DFT results

With SevenNet-0 (machine-learned potential), we obtain for Cd4S2SeTe (No. 8) (uniaxial strain ε = -1.5% along [010]) an elastic strain energy of 0.682 meV atom⁻¹ and a σ_uniaxial (tensile > 0) of -0.500 GPa.
Calculations on NaBiTi2O6 (No. 99) with MACE-MPA-0 (machine-learned potential) (remark: doubtful: it relaxed to a cell whose proportions differ from the given one's by over 8%; without LO-TO splitting) yield a highest optical phonon frequency at Γ of 785 1/cm.
With GGA-PBE, we obtain for tetragonal MoO2 (uniaxial strain ε = -3% along [110]) a net spin moment of 0.66 μB/atom.
Calculations on NaGa4 (No. 139) (ε_biax = -3.6% in the (001) plane, all other strains zero) with GGA-PBEsol yield a frequency of the lowest Γ-point optical mode (negative values denote imaginary frequencies) of 66.92 1/cm.